DFT results

the reaction SiCl4* → SiCl3* + Cl* on Si-terminated TaSi2(10-12) precovered with 7.9 Cl per nm², 1.53 nm² cell
functional: RPBE//rev-vdW-DF2
remark: the layer has a lower arrangement that the search missed; the barrier may be too high, as the path starts above the reactants' lowest state; the surface itself rearranges; counts from the reactant's rearranged layer; the top may be too high, as its layer is in a higher form than the reactant's; may include a further rebuilding of the surface; DFT didn't follow the whole path
E_TS relative to the gas-phase reactant: 3.43 eV
TS energy shift, covered minus clean surface, gas-referenced: 2.42 eV

monoclinic HfO2 [#14], In–S defect pair (In_Hf–S_O), charge +3, on the O site with 4 Hf at 2.14 to 2.25 Å, atom: S with 2 O at 1.60 to 1.62 Å, 1 In at 2.59 Å and 3 Hf at 2.67 to 3.28 Å, part of the defect
functional: HSE06 ΔSCF on r2SCAN geometries
remark: such values missed their lab check, which had only other elements
S 2p core-level binding energy shift relative to substitutional S on the O site in charge state 0: 6.10 eV

product complex of the gas-phase protolysis Rh(EtCp)(CO)2 + CH3CH2OH → Rh(CH3CH2O)(CO)2 + EtCpH, singlet; EtCpH: 1-ethylcyclopentadiene
functional: ωB97M-V//ωB97X-D3(BJ)
remark: not checked against measurements
relative enthalpy at 298 K (vs. separated reactants): 73.7 kJ/mol

CHCHCHCHC* → CHCCHCHC* + H*, Al/Cu-terminated η2-CuAl(001), axes b < c < a
functional: r2SCAN+rVV10//rev-vdW-DF2
remark: not checked against measurements
ΔE of reaction with adsorbates at infinite separation: 0.47 eV

reaction Ru(acac)2(CO)2* → Ru(CH3C(O)CHC(CH2)O)(acac)(CO)2* + H* on Ru(10-15) precovered with 5.9 CO per nm², 1.69 nm² cell, acac: acetylacetonate
functional: RPBE//rev-vdW-DF2
remark: it binds differently on the clean surface
TS energy shift, covered minus clean surface, gas-referenced: 2.58 eV

pristine (10-10) surface of wurtzite ZnO, ordered monolayer of the alcohol C10H5F17O (R-OH → RO* + H*, R = 1H,1H,2H,2H-perfluorodecyl, H* on a surface anion), Γ = 2.98 molecules nm⁻², 1/cell
functional: optB88-vdW on rev-vdW-DF2 geometries
remark: this kind of calculation missed its lab check; such changes were mostly too negative; protons moved, so the layer isn't quite the equation's product
WF shift vs. uncoated substrate (flat-band vacuum-level step): 0.11 eV

bare NiSi(010), in the setting Pnma, whose b is the shortest axis, surface Si atom (bonded to 4 Ni and Si, and to I of the adsorbate; level with the adsorbate-free surface's top heavy atom) beside intact adsorbed SiI4, coverage 0.89 per nm²
functional: RPBE ΔSCF on r2SCAN+rVV10 geometries
remark: its lab check passed, but had no case like this; the thin slab distorts; the surface is metastable, as it has a lower form; partly dissociated, with a bond stretched by over 18%; at best metastable, as a reacted form is lower
Si 2p3/2 binding energy (referenced to the Fermi level, calibrated to one measured line): 99.81 eV
Si 2p3/2 relative binding energy (substrate line set to zero): 0.14 eV

lone Bi adatom on the H-terminated diamond(111) surface, one H per top-layer C atom
functional: HSE06+D3(BJ)//r2SCAN+rVV10
remark: the same calculation in r2SCAN+rVV10 missed its lab check on metal adatoms
E_ad, free-atom reference (negative for exothermic adsorption): -0.301 eV

gas-phase reaction SiF4 + (CH3)3CNH2 → SiF3NHC(CH3)3 + HF
functional: PBE0-D3(BJ)//ωB97X-D3(BJ)
reaction enthalpy ΔH_r (298 K): 56.5 kJ/mol

ZrSi2 [#63], B_i migration, at the energy minimum B displaces one Si atom and sits on its lattice site
functional: RPBE on rescaled r2SCAN geometries
remark: not checked against measurements; an unconverged hop may be higher
[001] migration barrier ΔE_mig without zero-point vibrational energy (ZPVE): 0.95 eV
activation energy for migration parallel to [001] including r2SCAN zero-point energy: 0.95 eV

zircon-type ZrSiO4, La-for-Zr substitution (La_Zr), charge 0, spin 1/2, about C1 symmetry, nucleus: Si with 4 O at 1.59 to 1.65 Å, 1.65 Å from the atom with the most spin
functional: DFT-HSE06
remark: the defect's images may have set the spin's place; the isotropic part lacks core polarization
²⁹Si HFC A_xx (principal value of smallest magnitude): 23.0 MHz
²⁹Si hyperfine parameter A_2 (principal values ordered by magnitude): 25.4 MHz
silicon-29 hyperfine interaction along the principal axis of strongest coupling: 26.2 MHz

Ga2O3 with an amorphous structure, O atom (of those within 4 Å) whose 1s level changes most at an O vacancy (charge +2)
functional: HSE06 ΔSCF on r2SCAN geometries
remark: not checked against measurements; a learned potential made the glass; some sites aren't minima in HSE06; some sites include a lasting rearrangement of the glass
1σ scatter in ΔE_B(O 1s) over 39 sites: 0.50 eV